Calculated properties

TM gives Cs3H2F [I4/mmm] an electron effective mass of 0.57 m_e.
r²SCAN+D3(BJ) predicts that substitutional selenium on the sulfur site (next to 1 Mo and 2 Re) in NbMo₂ReS₈ [Pmm2, no. 25] (1 in 16) (remark: doubtful: the cells may differ in a second way, such as a distortion that only some of them made, so their differences needn't come from the stated change) has a density of states N(E) averaged over approximately E_F ± 0.4 eV of 0.343 states/eV per atom.
DFT (PBEsol) predicts that LaIr₂PdAl₄ [R3̄m, no. 166] has an atomic volume of 17.3 Å^3/atom.
PET-MAD-S 1.6 (machine-learned potential) predicts that BaSr₃Au₄Sn₄ [C2/m, no. 12] (remark: doubtful: it relaxed to a cell whose proportions differ from the given one's by over 8%) has a shear sound speed (polycrystalline) of 1.714 km/s and a θ_D from elastic constants of 184.3 K.
DFT (PBEsol) predicts that In₂Ga₂BAs₅ [I4̄m2, no. 119] has a bulk modulus B of 70 GPa.
SCAN predicts that a neutral hydrogen interstitial in WCr₄ [I4/m, no. 87] (25-atom cell, W-rich) (remark: doubtful: it includes the strain energy of another functional's geometry) has a formation enthalpy of 0.34 eV.
HSE12s predicts that a neutral tin antisite on the silicon site (site 4 of 5) in Sn₇Si₅ [Pm, no. 6] (24-atom cell) has a calculated largest E_g near the Fermi energy of 0.519 eV and a calculated gap between the highest occupied and lowest unoccupied levels of 0.519 eV.
r2SCAN meta-GGA predicts that substitutional titanium on the indium site in φ-AgIn₂ [I4/mcm, no. 140] (1 in 16) has a lattice parameter a of 6.854 Å, a lattice constant c of 5.647 Å, an average nearest-neighbor distance at the 15-coordinate dopant site of 3.300 Å and a ΔV_atom/V_atom of -1.716 %.